DFT results

Crystal; Case; Functional; Remark; Result
the aqueous cleavage of the Si-Si bond of SiH-Si at a corner of a ten-atom cage cut from silicon and capped with H, as on a (111) face (a cluster model of silicon) by water (helped by H3PO4); 3 further explicit waters, etchant at 1 mol/L, associative path; ωB97M-V/SMD//B3LYP-D4; "this method missed its lab check; the change with temperature is unreliable"; "Gibbs energy barrier at 80 °C (largest rise from the reactants or any minimum reached first) 168.6 kJ/mol; log10 of the Eyring rate per bond in s⁻¹ (80 °C, 1 mol/L of etchant) -12.1; Gibbs energy barrier at 160 °C (largest rise from the reactants or any minimum reached first) 183.3 kJ/mol; log10 of the Eyring rate per bond in s⁻¹ (160 °C, 1 mol/L of etchant) -9.1"
reaction in water of the H₂PO₄⁻ anion with the silicon nitride model compound Si(OH)₃-NHSi(OH)₃ to break the Si–N bond; 3 further explicit waters, etchant at 1 mol/L, associative path; ωB97M-V/SMD//B3LYP-D4; "this method missed its lab check; the change with temperature is unreliable; ωB97M-V's Si-N barriers are far below those from measured etch rates"; "Gibbs energy barrier at 80 °C (largest rise from the reactants or any minimum reached first) 61.3 kJ/mol; log10 of the Eyring rate per bond in s⁻¹ (80 °C, 1 mol/L of etchant) 3.8; Gibbs energy barrier at 160 °C (largest rise from the reactants or any minimum reached first) 80.3 kJ/mol; log10 of the Eyring rate per bond in s⁻¹ (160 °C, 1 mol/L of etchant) 3.3"
acidic In–As hydrolysis (cluster: In(OH)₂(H₂O)-AsH₂, model for: InAs, etchant: aq. H₃O⁺); 2 further explicit waters, etchant at 1 mol/L, hydrolysis; ωB97M-V/SMD//B3LYP-D4; "this method missed its lab check; the change with temperature is unreliable; the metal has fewer neighbors than in many solids, so may react far more easily than its film; the metal may hold too few waters; ωB97M-V's barriers on metals are below measured ones"; "Gibbs energy barrier at 80 °C (largest rise from the reactants or any minimum reached first) 105.6 kJ/mol; log10 of the Eyring rate per bond in s⁻¹ (80 °C, 1 mol/L of etchant) -2.8; Gibbs energy barrier at 160 °C (largest rise from the reactants or any minimum reached first) 107.3 kJ/mol; log10 of the Eyring rate per bond in s⁻¹ (160 °C, 1 mol/L of etchant) 0.0"
aqueous-phase H₂O₂ oxidation of the SiH₂(SiH₃)-SiH₃ cluster model of Si at its Si-Si bond; 4 further explicit waters, etchant at 1 mol/L, multistep oxidation; ωB97M-V/SMD//B3LYP-D4; "this method missed its lab check; the change with temperature is unreliable"; "Gibbs energy barrier at 80 °C (largest rise from the reactants or any minimum reached first) 128.7 kJ/mol; log10 of the Eyring rate per bond in s⁻¹ (80 °C, 1 mol/L of etchant) -6.2"